DFT-r2SCAN predicts that MgSc₂SiO₆ in R3̄ has a crystallographic density Dx of 4.022 g/cc, a mean nearest-neighbor separation of 1.871 Å, a unit cell dimension a of 5.192 Å, a length of lattice vector c of 12.64 Å and a Sc-site bond length averaged over the 3 nearest neighbours of 2.061 Å.
DFT-PBEsol gives lutetium oxysulfide in P3̄m1 a crystallographic density Dx of 9.089 g/cc, a mean nearest-neighbor separation of 2.320 Å, a unit cell dimension a of 3.684 Å, a length of lattice vector c of 6.436 Å and a Lu-site bond length averaged over the 4 nearest neighbours of 2.211 Å. Experiment gives Lu2O2S (P-3m1) a density of 8.9 g/cm³ and a = 3.709, c = 6.486 Å (La2O3 type).
DFT-r2SCAN gives Au₂InBi₃ in Amm2 a crystallographic density Dx of 11.94 g/cc, a mean nearest-neighbor separation of 3.053 Å, a unit cell dimension a of 4.033 Å, a lattice parameter b of 4.547 Å, a length of lattice vector c of 17.22 Å and an average distance from the Au site to the atoms in its nearest-neighbour shell of 3.182 Å.
DFT-PBEsol predicts that NaNbS3 in Amm2 has a crystallographic density Dx of 3.192 g/cc, a mean nearest-neighbor separation of 2.418 Å, a unit cell dimension a of 4.565 Å, a lattice parameter b of 6.924 Å, a length of lattice vector c of 6.979 Å and a Na-site bond length averaged over the 11 nearest neighbours of 3.346 Å.
DFT-r2SCAN predicts that ScAl3N4 in Amm2 (C2 order) has a crystallographic density Dx of 3.306 g/cc, a mean nearest-neighbor separation of 1.915 Å, a unit cell dimension a of 3.174 Å, a lattice parameter b of 6.389 Å and a length of lattice vector c of 9.013 Å.
DFT-PBEsol predicts that In₃PSb₂ in Cm has a crystallographic density Dx of 6.804 g/cc, a mean nearest-neighbor separation of 2.754 Å, a lattice parameter b of 5.632 Å, a length of lattice vector c of 8.492 Å and a P-site bond length averaged over the 6 nearest neighbours of 2.850 Å.
DFT-PBEsol gives NbCu₇ in Fm3̄m (+0.8% biaxial strain parallel to (001)) a crystallographic density Dx of 8.949 g/cc, a mean nearest-neighbor separation of 2.595 Å, a shortest Cu–X distance (X in the first shell) of 2.595 Å, a longest Cu bond length in the first coordination shell of 2.620 Å and a strain component in the direction normal to (001) of -1.137 %.
DFT-r2SCAN predicts that Ti₃SnO₈ in Immm has a crystallographic density Dx of 4.984 g/cc, a mean nearest-neighbor separation of 1.962 Å, a unit cell dimension a of 6.032 Å, a lattice parameter b of 6.564 Å, a length of lattice vector c of 6.568 Å and a Sn-site bond length averaged over the 6 nearest neighbours of 2.047 Å.
DFT-PBEsol gives NdIrAs in I4₁md a crystallographic density Dx of 11.11 g/cc, a mean nearest-neighbor separation of 2.650 Å, a unit cell dimension a of 4.042 Å, a length of lattice vector c of 15.05 Å and an As-site bond length averaged over the 3 nearest neighbours of 2.425 Å.
DFT-r2SCAN predicts that Pd5Mg in C2/m has a crystallographic density Dx of 10.21 g/cc, a mean nearest-neighbor separation of 2.755 Å, a unit cell dimension a of 4.804 Å, a lattice parameter b of 8.349 Å, a length of lattice vector c of 4.798 Å and an interaxial angle β in the conventional cell of 110.0 deg.
DFT-r2SCAN predicts that TiNbO4 in I-4m2 has a crystallographic density Dx of 4.570 g/cc, a mean nearest-neighbor separation of 1.997 Å, a unit cell dimension a of 3.905 Å, a length of lattice vector c of 9.757 Å and a Ti-site bond length averaged over the 6 nearest neighbours of 2.010 Å.
DFT-r2SCAN predicts that Pb₂HfTiO₆ in Fm3̄m has a crystallographic density Dx of 9.373 g/cc, a mean nearest-neighbor separation of 2.150 Å and a unit cell dimension a of 8.052 Å.